Simulation summary

SiO2 on the polar faces of 4H-SiC (model 3), C atom (bonded to 4 Si at 1.88 to 2.02 Å; 2.0 Å from the defect's centre; 1.2 Å into the 4H-SiC from the interface at the Si face (0001) of 4H-SiC) at a Si dangling bond (backed by three C) (charge -1; 0.4 Å into the 4H-SiC from the interface at the Si face (0001) of 4H-SiC) in a stack; hybrid DFT (HSE06) (remark: one small model of the interface); ground-state intrinsic atomic orbital (IAO) charge on the carbon atom -1.03 e